First-principles data

Task: estimate the DFT-r2SCAN result for an O atom (bonded to 1 Ga and 3 Zn; 3.51 Å from the defect) at an O vacancy (charge 0; the missing O was bonded to 1 Ga and 2 Zn; nearest metals Ga at 1.5 Å, Zn at 1.5 Å, Zn at 2.1 Å, Ga at 3.2 Å and Zn at 3.4 Å) in amorphous gallium-zinc oxide (1:2 Ga:Zn) (remark: not checked against measurements; a learned potential made the glass; with the core hole its sign may differ).
Answer: initial-state ΔBE(O 1s) vs. the O mean in the defect-free film -0.10 eV and ΔEB(O 1s, initial state) with respect to the same site in the defect-free cell -0.03 eV

Task: estimate the DFT-r2SCAN result for an O atom (bonded to 2 In and 2 Zn; 3.93 Å from the defect) at interstitial H (charge -1; as a hydroxyl; nearest metals Ga at 2.3 Å, Ga at 2.3 Å, Zn at 2.8 Å, Zn at 3.0 Å and In at 3.0 Å) in a-In–Ga–Zn–O with cation ratio In:Ga:Zn = 1:2:1 (remark: not checked against measurements; a learned potential made the glass; metals trap two of the electrons, and in HSE06 such forms are almost never as stable as charge +1; includes a lasting rearrangement of the glass; without the cell's charged background, about 0.2 eV higher per unit of positive charge; with the core hole its sign may differ).
Answer: initial-state ΔBE(O 1s) vs. the O mean in the defect-free film -0.36 eV and ΔEB(O 1s, initial state) with respect to the same site in the defect-free cell 0.09 eV

Task: estimate the DFT-r2SCAN result for an O atom (bonded to 3 Ga and 1 Zn; to 3 Ga without the defect; 3.78 Å from the defect) at interstitial H (charge -1; as a hydroxyl; nearest metals Ga at 2.4 Å, Ga at 2.6 Å, Ga at 2.7 Å, Zn at 3.0 Å and Ga at 3.2 Å) in amorphous gallium-zinc oxide (5:1 Ga:Zn) (remark: not checked against measurements; a learned potential made the glass; metals trap two of the electrons; without the cell's charged background, about 0.2 eV higher per unit of positive charge; with the core hole its sign may differ).
Answer: initial-state ΔBE(O 1s) vs. the O mean in the defect-free film -0.07 eV and ΔEB(O 1s, initial state) with respect to the same site in the defect-free cell -0.03 eV

Q: What does DFT-r2SCAN give for an O atom (bonded to 4 In; 3.54 Å from the defect) at an O vacancy (charge 0; the missing O was bonded to 4 In; nearest metals In at 1.8 Å, In at 2.1 Å, In at 2.4 Å, In at 2.6 Å and In at 3.8 Å) in a-In–Ga–Zn–O with cation ratio In:Ga:Zn = 3:1:1 (remark: not checked against measurements; a learned potential made the glass; with the core hole its sign may differ)?
A: The initial-state ΔBE(O 1s) vs. the O mean in the defect-free film is 0.39 eV and the ΔEB(O 1s, initial state) with respect to the same site in the defect-free cell is -0.03 eV.

Task: estimate the DFT-r2SCAN result for an O atom (bonded to 1 In and 2 Ga; 2.25 Å from the defect) at interstitial H (charge -1; as a hydroxyl; nearest metals Ga at 2.6 Å, In at 2.6 Å, In at 2.6 Å, Ga at 3.1 Å and In at 3.2 Å) in amorphous indium-gallium oxide (1:1 In:Ga) (remark: not checked against measurements; a learned potential made the glass; it may ionize in a larger cell; metals trap two of the electrons, and in HSE06 such forms are almost never as stable as charge +1; includes a lasting rearrangement of the glass; without the cell's charged background, about 0.2 eV higher per unit of positive charge; with the core hole its sign may differ).
Answer: initial-state ΔBE(O 1s) vs. the O mean in the defect-free film 0.00 eV and ΔEB(O 1s, initial state) with respect to the same site in the defect-free cell 0.13 eV

Q: What does DFT-r2SCAN give for an O atom (bonded to 3 In; 3.74 Å from the defect) at interstitial H (charge -1; as H on metal; nearest metals Zn at 1.9 Å, In at 1.9 Å, Zn at 1.9 Å, Zn at 3.2 Å and Zn at 3.2 Å) in amorphous indium-zinc oxide (1:2 In:Zn) (remark: not checked against measurements; a learned potential made the glass; usually not the lowest form at this charge; includes a lasting rearrangement of the glass; without the cell's charged background, about 0.2 eV higher per unit of positive charge; with the core hole its sign may differ)?
A: The initial-state ΔBE(O 1s) vs. the O mean in the defect-free film is -0.44 eV and the ΔEB(O 1s, initial state) with respect to the same site in the defect-free cell is -0.18 eV.

Q: What does DFT-r2SCAN give for an O atom (bonded to 1 Ga and 2 Zn; to 1 Ga and 3 Zn without the defect; 1.77 Å from the defect) at interstitial H (charge +1; as a hydroxyl; nearest metals Zn at 2.3 Å, Zn at 2.4 Å, Zn at 2.5 Å, Zn at 2.6 Å and In at 2.8 Å) in a-In–Ga–Zn–O with cation ratio In:Ga:Zn = 1:3:6 (remark: not checked against measurements; a learned potential made the glass; includes a lasting rearrangement of the glass; without the cell's charged background, about 0.2 eV higher per unit of positive charge; with the core hole its sign may differ)?
A: The initial-state ΔBE(O 1s) vs. the O mean in the defect-free film is -0.50 eV and the ΔEB(O 1s, initial state) with respect to the same site in the defect-free cell is -0.22 eV.

Q: What does DFT-r2SCAN give for an O atom (bonded to 3 Ga; 3.69 Å from the defect) at an O vacancy (charge 0; the missing O was bonded to 3 Ga; nearest metals Ga at 1.5 Å, Ga at 1.6 Å, Ga at 2.1 Å, Ga at 3.2 Å and Ga at 3.4 Å) in Ga2O3 in the amorphous phase (remark: not checked against measurements; a learned potential made the glass; with the core hole its sign may differ)?
A: The initial-state ΔBE(O 1s) vs. the O mean in the defect-free film is 0.27 eV and the ΔEB(O 1s, initial state) with respect to the same site in the defect-free cell is 0.15 eV.

Task: estimate the DFT-r2SCAN result for an O atom (bonded to 4 In; 3.01 Å from the defect) at an O vacancy (charge +2; the missing O was bonded to 4 In; nearest metals In at 2.4 Å, In at 2.4 Å, In at 2.4 Å, In at 2.5 Å and In at 3.1 Å) in In2O3 in the amorphous phase (remark: not checked against measurements; a learned potential made the glass; without the cell's charged background, about 0.2 eV higher per unit of positive charge; with the core hole its sign may differ).
Answer: initial-state ΔBE(O 1s) vs. the O mean in the defect-free film 0.11 eV and ΔEB(O 1s, initial state) with respect to the same site in the defect-free cell -0.03 eV

Q: What does DFT-r2SCAN give for an O atom (bonded to 1 In, 1 Ga and 1 Zn; 3.43 Å from the defect) at an O vacancy (charge 0; the missing O was bonded to 1 In and 2 Ga; nearest metals In at 1.3 Å, Ga at 1.8 Å, Ga at 2.4 Å, In at 3.3 Å and Zn at 3.5 Å) in a-In–Ga–Zn–O with cation ratio In:Ga:Zn = 2:3:1 (remark: not checked against measurements; a learned potential made the glass; with the core hole its sign may differ)?
A: The initial-state ΔBE(O 1s) vs. the O mean in the defect-free film is -0.05 eV and the ΔEB(O 1s, initial state) with respect to the same site in the defect-free cell is 0.05 eV.

Q: What does DFT-r2SCAN give for an O atom (bonded to 1 In and 2 Ga; 2.72 Å from the defect) at an O vacancy holding two H (charge +2; as one H on metal and a hydroxyl; the missing O was bonded to 1 In and 2 Ga; nearest metals Ga at 1.8 Å, Ga at 1.9 Å, In at 2.5 Å, Ga at 3.2 Å and Ga at 3.6 Å) in amorphous indium-gallium oxide (1:5 In:Ga) (remark: not checked against measurements; a learned potential made the glass; without the cell's charged background, about 0.2 eV higher per unit of positive charge; with the core hole its sign may differ)?
A: The initial-state ΔBE(O 1s) vs. the O mean in the defect-free film is -0.06 eV and the ΔEB(O 1s, initial state) with respect to the same site in the defect-free cell is 0.29 eV.

Task: estimate the DFT-r2SCAN result for an O atom (bonded to 4 In; 2.83 Å from the defect) at an O vacancy (charge 0; the missing O was bonded to 2 In and 2 Ga; nearest metals Ga at 1.6 Å, Ga at 1.7 Å, In at 2.6 Å, In at 2.8 Å and Ga at 3.4 Å) in amorphous indium-gallium oxide (2:1 In:Ga) (remark: not checked against measurements; a learned potential made the glass; includes a lasting rearrangement of the glass; with the core hole its sign may differ).
Answer: initial-state ΔBE(O 1s) vs. the O mean in the defect-free film 0.31 eV and ΔEB(O 1s, initial state) with respect to the same site in the defect-free cell -0.03 eV

Task: estimate the DFT-r2SCAN result for an O atom (bonded to 2 In and 2 Zn; 3.16 Å from the defect) at an O vacancy (charge +2; the missing O was bonded to 2 In and 2 Zn; nearest metals Zn at 2.1 Å, In at 2.2 Å, In at 2.6 Å, Zn at 2.8 Å and Zn at 3.1 Å) in a-In–Ga–Zn–O with cation ratio In:Ga:Zn = 5:1:6 (remark: not checked against measurements; a learned potential made the glass; without the cell's charged background, about 0.2 eV higher per unit of positive charge; with the core hole its sign may differ).
Answer: initial-state ΔBE(O 1s) vs. the O mean in the defect-free film 0.42 eV and ΔEB(O 1s, initial state) with respect to the same site in the defect-free cell 0.40 eV

Q: What does DFT-r2SCAN give for an O atom (bonded to 1 In and 2 Zn; to 2 In and 2 Zn without the defect; 2.03 Å from the defect) at an O vacancy (charge +2; the missing O was bonded to 2 In and 2 Zn; nearest metals In at 2.4 Å, In at 2.5 Å, Zn at 2.6 Å, Zn at 2.6 Å and Zn at 3.4 Å) in amorphous indium-zinc oxide (1:5 In:Zn) (remark: not checked against measurements; a learned potential made the glass; without the cell's charged background, about 0.2 eV higher per unit of positive charge; with the core hole its sign may differ)?
A: The initial-state ΔBE(O 1s) vs. the O mean in the defect-free film is -0.13 eV and the ΔEB(O 1s, initial state) with respect to the same site in the defect-free cell is 0.04 eV.

Task: estimate the DFT-r2SCAN result for an O atom (bonded to 3 In; to 4 In without the defect; 3.31 Å from the defect) at interstitial H (charge -1; as a hydroxyl; nearest metals Zn at 2.4 Å, In at 2.6 Å, In at 2.9 Å, In at 3.0 Å and In at 3.0 Å) in amorphous indium-zinc oxide (5:1 In:Zn) (remark: not checked against measurements; a learned potential made the glass; the structure isn't a minimum in HSE06; it may ionize in a larger cell; metals trap two of the electrons, and in HSE06 such forms are almost never as stable as charge +1; includes a lasting rearrangement of the glass; without the cell's charged background, about 0.2 eV higher per unit of positive charge; with the core hole its sign may differ).
Answer: initial-state ΔBE(O 1s) vs. the O mean in the defect-free film -0.56 eV and ΔEB(O 1s, initial state) with respect to the same site in the defect-free cell -0.26 eV

Q: What does DFT-r2SCAN give for an O atom (bonded to 4 Zn; 3.85 Å from the defect) at interstitial H (charge -1; as H on metal; nearest metals Zn at 1.6 Å, Zn at 1.7 Å, Zn at 2.7 Å, Zn at 2.9 Å and Zn at 3.0 Å) in amorphous Ga-Zn oxide (Ga:Zn = 1:5) (remark: not checked against measurements; a learned potential made the glass; usually not the lowest form at this charge; includes a lasting rearrangement of the glass; without the cell's charged background, about 0.2 eV higher per unit of positive charge; with the core hole its sign may differ)?
A: The initial-state ΔBE(O 1s) vs. the O mean in the defect-free film is -0.47 eV and the ΔEB(O 1s, initial state) with respect to the same site in the defect-free cell is -0.17 eV.

Task: estimate the DFT-r2SCAN result for an O atom (bonded to 2 In and 2 Zn; to 2 In and 1 Zn without the defect; 3.48 Å from the defect) at interstitial H (charge -1; as a hydroxyl; nearest metals Zn at 2.5 Å, In at 2.5 Å, Zn at 2.5 Å, In at 2.9 Å and Zn at 3.1 Å) in amorphous indium-zinc oxide (2:1 In:Zn) (remark: not checked against measurements; a learned potential made the glass; it may ionize in a larger cell; metals trap two of the electrons, and in HSE06 such forms are almost never as stable as charge +1; without the cell's charged background, about 0.2 eV higher per unit of positive charge; with the core hole its sign may differ).
Answer: initial-state ΔBE(O 1s) vs. the O mean in the defect-free film -0.41 eV and ΔEB(O 1s, initial state) with respect to the same site in the defect-free cell 0.30 eV

Q: What does DFT-r2SCAN give for an O atom (bonded to 1 In and 3 Zn; 3.48 Å from the defect) at an O vacancy with one H 3.3 Å away (charge -1; as H on metal; the missing O was bonded to 3 In and 1 Zn; the metals nearest to the vacant site are In at 1.7 Å, In at 2.1 Å, In at 2.5 Å, In at 2.7 Å and Zn at 3.7 Å) in a-In–Ga–Zn–O with cation ratio In:Ga:Zn = 3:1:2 (remark: not checked against measurements; a learned potential made the glass; it may ionize in a larger cell; metals trap two of the electrons, and in HSE06 such forms are almost never as stable as charge +1; without the cell's charged background, about 0.2 eV higher per unit of positive charge; with the core hole its sign may differ)?
A: The initial-state ΔBE(O 1s) vs. the O mean in the defect-free film is 0.04 eV and the ΔEB(O 1s, initial state) with respect to the same site in the defect-free cell is -0.21 eV.

Q: What does DFT-r2SCAN give for an O atom (bonded to 2 In and 1 Ga; 2.91 Å from the defect) at interstitial H (charge -1; as a hydroxyl; nearest metals Ga at 2.5 Å, Ga at 2.6 Å, In at 2.7 Å, In at 3.2 Å and Ga at 3.2 Å) in amorphous indium-gallium oxide (1:2 In:Ga) (remark: not checked against measurements; a learned potential made the glass; metals trap two of the electrons, and in HSE06 such forms are almost never as stable as charge +1; without the cell's charged background, about 0.2 eV higher per unit of positive charge; with the core hole its sign may differ)?
A: The initial-state ΔBE(O 1s) vs. the O mean in the defect-free film is -0.40 eV and the ΔEB(O 1s, initial state) with respect to the same site in the defect-free cell is -0.07 eV.

Q: What does DFT-r2SCAN give for an O atom (bonded to 1 In, 1 Ga and 1 Zn; 1.67 Å from the defect) at interstitial H (charge +1; as a hydroxyl; nearest metals Ga at 2.2 Å, Ga at 2.4 Å, Zn at 2.5 Å, In at 3.0 Å and In at 3.0 Å) in amorphous In-Ga-Zn oxide (In:Ga:Zn = 3:2:1) (remark: not checked against measurements; a learned potential made the glass; without the cell's charged background, about 0.2 eV higher per unit of positive charge; with the core hole its sign may differ)?
A: The initial-state ΔBE(O 1s) vs. the O mean in the defect-free film is 0.12 eV and the ΔEB(O 1s, initial state) with respect to the same site in the defect-free cell is 0.32 eV.

Q: What does DFT-r2SCAN give for an O atom (bonded to 2 In and 1 Ga; 2.87 Å from the defect) at interstitial H (charge -1; as H on metal; nearest metals Ga at 1.6 Å, In at 2.4 Å, In at 3.1 Å, In at 3.3 Å and Ga at 3.6 Å) in amorphous indium-gallium oxide (3:1 In:Ga) (remark: not checked against measurements; a learned potential made the glass; usually not the lowest form at this charge; includes a lasting rearrangement of the glass; without the cell's charged background, about 0.2 eV higher per unit of positive charge; with the core hole its sign may differ)?
A: The initial-state ΔBE(O 1s) vs. the O mean in the defect-free film is 0.13 eV and the ΔEB(O 1s, initial state) with respect to the same site in the defect-free cell is -0.08 eV.

Q: What does DFT-r2SCAN give for an O atom (bonded to 2 In and 1 Zn; 3.13 Å from the defect) at an O vacancy (charge 0; the missing O was bonded to 3 In and 1 Zn; nearest metals In at 1.7 Å, Zn at 1.8 Å, In at 2.1 Å, In at 2.6 Å and Zn at 3.5 Å) in amorphous In-Ga-Zn oxide (In:Ga:Zn = 2:1:2) (remark: not checked against measurements; a learned potential made the glass; with the core hole its sign may differ)?
A: The initial-state ΔBE(O 1s) vs. the O mean in the defect-free film is -0.20 eV and the ΔEB(O 1s, initial state) with respect to the same site in the defect-free cell is 0.11 eV.

Task: estimate the DFT-r2SCAN result for an O atom (bonded to 3 In; 3.56 Å from the defect) at an O vacancy (charge 0; the missing O was bonded to 3 In and 1 Zn; nearest metals Zn at 1.6 Å, In at 2.0 Å, In at 2.0 Å, In at 2.9 Å and In at 3.1 Å) in amorphous indium-zinc oxide (1:1 In:Zn) (remark: not checked against measurements; a learned potential made the glass; with the core hole its sign may differ).
Answer: initial-state ΔBE(O 1s) vs. the O mean in the defect-free film -0.12 eV and ΔEB(O 1s, initial state) with respect to the same site in the defect-free cell 0.00 eV

Q: What does DFT-r2SCAN give for an O atom (bonded to 4 In; 3.57 Å from the defect) at an O vacancy with one H 2.6 Å away (charge -1; as H on metal; the missing O was bonded to 3 In; the metals nearest to the vacant site are In at 1.9 Å, In at 2.2 Å, In at 2.3 Å, In at 2.9 Å and Zn at 3.2 Å) in a-In–Ga–Zn–O with cation ratio In:Ga:Zn = 10:1:1 (remark: not checked against measurements; a learned potential made the glass; it may ionize in a larger cell; metals trap two of the electrons, and in HSE06 such forms are almost never as stable as charge +1; without the cell's charged background, about 0.2 eV higher per unit of positive charge; with the core hole its sign may differ)?
A: The initial-state ΔBE(O 1s) vs. the O mean in the defect-free film is 0.24 eV and the ΔEB(O 1s, initial state) with respect to the same site in the defect-free cell is -0.03 eV.